| formula | system | theory | remark | θ$_{sat}$, until sites run out or further molecules gain over 0.5 eV less than the first [molecules per nm²] |
|---|---|---|---|---|
| amorphous SiO2 with 4.1 OH per nm² | inhibitor layer of ethanol (bound by EtOH + OH* → C2H5O* + H2O), 1.45 nm² cell | r2SCAN+rVV10 | this method missed its lab check on layers' densities and losses; one patch of a glass that a learned potential made; the slab has a lower form; this layer may not form | 3.4 |
| a-HfO$_{2}$ (6.7 OH/nm²) | inhibitor layer of chlorotrimethylsilane (bound by SiMe3Cl + H* → SiC3H9* + HCl), supercell area of 1.19 nm² | HSE06-D3(BJ)//r2SCAN+rVV10 | r2SCAN+rVV10 missed its lab check on layers' densities and losses; one patch of a glass that a learned potential made | 2.5 |